Simulation summary

Compound  Case  Functional  Remark  Result
m-HfO2  hafnium–oxygen divacancy, O site surrounded by 3 Hf atoms averaging 2.08 Å away, m_tot(q = +2) = 2 μB, m_tot(q = +1) = 1 μB  DD-r²SCAN  the host also self-traps holes; such values missed their lab check  vertical absorption energy for exciting a valence band electron to the defect at charge +2 2.64 eV
F-terminated amorphous SiO2 (4.1 F nm⁻²)  surface Si atom (bonded to 4 O, and to N of the adsorbate; 3.0 Å below the adsorbate-free surface's top heavy atom) beside intact adsorbed (3-aminopropyl)triethoxysilane, adsorbed at a surface density of 0.69 × 10¹⁴ per cm²  r²SCAN ΔSCF on r²SCAN+rVV10 geometries  its lab check passed, but had no case like this; one small patch, and a learned potential made the glass; the surface is metastable, as it has a lower form  Si 2p3/2 core ionization energy (relative to the vacuum level of the surface with no adsorbate, calibrated using one experimental peak) 109.27 eV; Si 2p3/2 core-level shift with respect to the substrate line -0.24 eV; initial-state contribution to the substrate-referenced silicon 2p3/2 binding-energy shift 0.10 eV; Si 2p3/2 final-state shift vs. the substrate line -0.34 eV